acetic acid adsorbed on amorphous Si2N2O with 1.7 NH2, 3.4 OH and 3.4 NH per nm² (undissociated, 0.85 molecules/nm²) was studied in RPBE-D3//r²SCAN+rVV10 (remark: not checked against measurements; one small patch, and a learned potential made the glass; the surface is metastable, as it has a lower form), where its adsorption energy (negative if bound) equals -0.92 eV.
atomic Cl adsorbed on aminated monoclinic HfO2(001), with 3.8 bridging NH2 and 3.8 bridging OH per nm² (0.95 adsorbates per nm²) was studied in r²SCAN+rVV10 (remark: not checked against measurements; the surface is metastable, as it has a lower form), where its adsorption energy (negative if bound) equals -1.57 eV and its E(adsorbate/surface) − E(surface) − ½E(Cl₂) equals -0.26 eV.
Within rev-vdW-DF2, adsorbed N(CH₃)₃ on Al-terminated Al₃Ta(110) (remark: this method missed its lab check) is found to have an adsorption energy E_ads (negative = bound) of -1.08 eV and an energy of formation from CH₄(g), NH₃(g) and H₂(g) of 1.54 eV.
Zr(NMe2)4 adsorbed on fluorinated α-Al2O3(0001), with 15.3 bridging F per nm² (undissociated, 0.73 molecules/nm²) was studied in RPBE-D3//r²SCAN+rVV10 (remark: not checked against measurements), where its adsorption energy (negative if bound) equals -0.63 eV.
SiI₃CH₃ adsorbate on PtSi(011) with Si termination, indexed with axes b < a < c was studied in r²SCAN+rVV10//rev-vdW-DF2 (remark: the same calculation in rev-vdW-DF2 missed its lab check), where its adsorption energy E_ads (negative = bound) equals -0.76 eV and its formation energy relative to CH₄(g), SiH₄(g), HI(g) and H₂(g) equals -2.79 eV.
Within optB88-vdW//rev-vdW-DF2, Al(CH3)2Cl adsorbed on Mo(321) (remark: the same calculation in rev-vdW-DF2 missed its lab check; some starts fell apart, so it may be short-lived) is found to have an adsorption energy E_ads (negative = bound) of -2.64 eV and an E_f (vs. Al(s), CH₄(g), HCl(g), H₂(g)) of -2.71 eV.
CHCCHCCF₂ adsorbed on Al-terminated theta-CuAl₂(001) was studied in r²SCAN+rVV10//rev-vdW-DF2 (remark: the same calculation in rev-vdW-DF2 missed its lab check), where its adsorption energy E_ads (negative = bound) equals -4.14 eV and its energy of formation from CH₄(g), HF(g) and H₂(g) equals 8.16 eV.
Within RPBE//rev-vdW-DF2, CO₂ on Hf/N-terminated HfN(100) (remark: the same calculation in rev-vdW-DF2 missed its lab check; the program warned about an electronic state) is found to have an adsorption energy E_ads (negative = bound) of -1.07 eV and an energy of formation from H₂O(g), CH₄(g) and H₂(g) of 0.95 eV.
Within rev-vdW-DF2, Ti(NMe2)4 adsorbed on bare NiAl(110) (undissociated, 1.08 molecules/nm²) (remark: the same calculation in r2SCAN+rVV10 missed its lab check) is found to have an adsorption energy (negative if bound) of -1.54 eV.
Within vdW-DF2, SiCl₄ adsorbed on the clean Cu(110) surface (undissociated, 0.93 molecules/nm²) (remark: the same calculation in r2SCAN+rVV10 missed its lab check; at best metastable, as a reacted form is lower in r2SCAN+rVV10) is found to have an adsorption energy (negative if bound) of -0.38 eV.
H₂/Si(100)-(2×1)-F (one F bonded to each dimer atom) (undissociated, 0.85 molecules/nm²) was studied in r²SCAN+rVV10 (remark: not checked against measurements), where its adsorption energy (negative if bound) equals -0.08 eV.
Within optB88-vdW//rev-vdW-DF2, additional I adatom on Rh(111) already carrying 6.0 I atoms/nm² (1.01 nm² of surface per periodic cell) (remark: the same calculation in rev-vdW-DF2 missed its lab check on clean surfaces) is found to have an adsorption energy E_ads (negative = bound) of -2.30 eV and an adsorption energy relative to that on the clean surface (positive = destabilized) of 1.01 eV.
Al(CH₃)F₂ on Al/Ir-terminated IrAl(110) was studied in optB88-vdW//rev-vdW-DF2 (remark: the same calculation in rev-vdW-DF2 missed its lab check), where its adsorption energy E_ads (negative = bound) equals -2.13 eV and its E_f (vs. Al(s), CH₄(g), HF(g), H₂(g)) equals -4.48 eV.
Within rev-vdW-DF2//r²SCAN+rVV10, trisilylamine adsorbed on bare Cu2O(111) (undissociated, 0.81 molecules/nm²) (remark: not checked against measurements; partly dissociated, with a bond stretched by over 18%; the surface is metastable, as it has a lower form; at best metastable, as a reacted form is lower in r2SCAN+rVV10) is found to have an adsorption energy (negative if bound) of -1.41 eV.
BCl₃ on an initially clean (110) surface of GaAs (undissociated, 0.74 molecules/nm²) was studied in HSE06-D3//r²SCAN+rVV10 (remark: the same calculation in r2SCAN+rVV10 missed its lab check), where its adsorption energy (negative if bound) equals -1.29 eV.
Within HSE06-D3//r²SCAN+rVV10, PH₃ adsorbed on hydroxylated m-ZrO₂(1̄11), 4.5 bridging OH nm⁻² (undissociated, 0.75 molecules/nm²) (remark: not checked against measurements) is found to have an adsorption energy (negative if bound) of -0.72 eV.
Within HSE06-D3//r²SCAN+rVV10, monatomic F adsorbed on the (100) face of germanium (2×1 reconstruction, one SH and one H per surface dimer, every SH along the same edge of the dimer row) (0.78 adsorbates per nm²) (remark: not checked against measurements; a bond of the surface opens) is found to have an adsorption energy (negative if bound) of -3.21 eV and an E(adsorbate/surface) − E(surface) − ½E(F₂) of -2.44 eV.
Within RPBE//rev-vdW-DF2, Ni(dmap)2 adsorbed on Ni(111) (dmap: 1-dimethylamino-2-propoxide) (remark: the same calculation in rev-vdW-DF2 missed its lab check) is found to have an adsorption energy E_ads (negative = bound) of 0.22 eV and a formation energy with Ni(s), CH₄(g), H₂O(g), NH₃(g) and H₂(g) as reference species of 12.80 eV.
Within rev-vdW-DF2, TMCS on bare Ru(0001) (undissociated, 0.99 molecules/nm²) (remark: the same calculation in r2SCAN+rVV10 missed its lab check; at best metastable, as a reacted form is lower in r2SCAN+rVV10) is found to have an adsorption energy (negative if bound) of -0.70 eV.
Within rev-vdW-DF2//r²SCAN+rVV10, SiMeCl3 adsorbed on hydroxylated anatase TiO2(001), with 4.7 terminal OH per nm² (undissociated, 0.78 molecules/nm²) (remark: not checked against measurements; the real surface's reconstruction is left out) is found to have an adsorption energy (negative if bound) of -0.52 eV.
Within ωB97M-V//r²SCAN+rVV10, H₂ on hydroxylated α-cristobalite SiO₂(101) with 4.9 Q3 silanols per nm² (undissociated, 0.61 molecules/nm²) (remark: the same calculation in r2SCAN+rVV10 missed its lab check) is found to have an adsorption energy (negative if bound) of -0.08 eV.
Si(CH3)3(N(CH3)2) adsorbed on W(110) was studied in RPBE//rev-vdW-DF2 (remark: the same calculation in rev-vdW-DF2 missed its lab check), where its adsorption energy E_ads (negative = bound) equals 0.46 eV and its formation energy relative to CH₄(g), NH₃(g), SiH₄(g) and H₂(g) equals 3.59 eV.
MoCl5 adsorbed on a free monolayer of MoS2 (coverage 0.72 per nm², intact) was studied in r²SCAN+rVV10 (remark: not checked against measurements), where its adsorption energy (negative if bound) equals -0.49 eV.
CH₃I on N/Ti-terminated TiN(100) was studied in rev-vdW-DF2 (remark: this method missed its lab check), where its adsorption energy E_ads (negative = bound) equals -0.53 eV and its energy of formation from CH₄(g), HI(g) and H₂(g) equals 0.13 eV.
B2H6 adsorbed on Si0.5Ge0.5(100), with OH on each dimer's Si and H on its Ge, on alternate sides of the row (coverage 0.82 per nm², intact) was studied in rev-vdW-DF2//r²SCAN+rVV10 (remark: not checked against measurements; one random arrangement of the alloy), where its adsorption energy (negative if bound) equals -0.27 eV.
EtCOOH adsorbed on amorphous Si3N4 with 4.3 NH2 and 4.3 NH per nm² (coverage 0.86 per nm², intact) was studied in RPBE-D3//r²SCAN+rVV10 (remark: not checked against measurements; one small patch, and a learned potential made the glass; the surface is metastable, as it has a lower form), where its adsorption energy (negative if bound) equals -0.99 eV.
benzotriazole adsorbed on bare NiSi(010), in the setting Pnma, whose b is the shortest axis (undissociated, 0.89 molecules/nm²) was studied in vdW-DF2 (remark: not checked against measurements; the thin slab distorts; the surface is metastable, as it has a lower form), where its adsorption energy (negative if bound) equals -0.85 eV.
ZnEt2 adsorbed on bare AlN(10-10) (undissociated, 0.59 molecules/nm²) was studied in RPBE-D3//r²SCAN+rVV10 (remark: not checked against measurements; at best metastable, as a reacted form is lower in r2SCAN+rVV10), where its adsorption energy (negative if bound) equals -1.96 eV.
Within rev-vdW-DF2, adsorbed MoF₄ on silicon-terminated MoSi₂(101̄1) (hexagonal polymorph) (remark: this method missed its lab check; the surface itself rearranges) is found to have an adsorption energy E_ads (negative = bound) of -2.69 eV and a ΔEf (vs. Mo(s), HF(g), H₂(g)) of -2.32 eV.
Within rev-vdW-DF2, GeH4 adsorbed on Ir(111), with a quarter layer of O in fcc hollows (2×2) (coverage 0.98 per nm², intact) (remark: not checked against measurements; at best metastable, as a reacted form is lower in r2SCAN+rVV10) is found to have an adsorption energy (negative if bound) of -0.24 eV.
Within optB88-vdW//rev-vdW-DF2, Al(CH3CH(CH2)CH3)3 adsorbed on Al-terminated Al3Ti(110) (remark: the same calculation in rev-vdW-DF2 missed its lab check) is found to have an adsorption energy E_ads (negative = bound) of -1.21 eV and a ΔEf (vs. Al(s), CH₄(g), H₂(g)) of 6.37 eV.
Within vdW-DF2, H₂S adsorbed on Pt(111)-(2×2)-O with 0.25 ML O in fcc hollows (undissociated, 0.94 molecules/nm²) (remark: not checked against measurements) is found to have an adsorption energy (negative if bound) of -0.71 eV.